{"formula": "non-crystalline SiO2 with 4.1 surface OH groups per square nanometer", "case": "reaction O-H* + HfI4 → O-HfI3* + HI at a full inhibitor layer of acetic acid (bound by AcOH + OH* → C2H3O2* + H2O; 3.4 per nm²), less one molecule per cell,, in-plane cell area 1.45 nm²", "xc": "r2SCAN+rVV10", "remark": "an unconfirmed saddle; one patch of a glass that a learned potential made; the slab has a lower form", "atoms-in-molecules (AIM) charge of the reacting O atom at the transition state [e]": -1.48, "atoms-in-molecules (AIM) charge of the reacting H atom at the transition state [e]": 0.24, "atoms-in-molecules (AIM) charge of the reacting Hf atom at the transition state [e]": 2.33, "atoms-in-molecules (AIM) charge of the reacting I atom at the transition state [e]": -0.26}